Calculated properties

HZO (space group P-1), W at an interstitial site, an ordered alloy by HSE06 (remark: a lower state may be missing; spin-orbit coupling matters here, and is left out; less sure for a partly filled d or f shell; the host's gap may be too narrow; this method missed its lab check) -> transition level above valence band (0/-2) 4.95 eV, transition level below conduction band (0/-2) 0.50 eV
HfO2 (space group Pca21), interstitial O, net spin 1 μB at charge -1 and 0 μB at charge -2 by r²SCAN (remark: one charge is never the lowest (negative U); this method missed its lab check) -> transition level above valence band (-1/-2) 1.17 eV, transition level below conduction band (-1/-2) 3.77 eV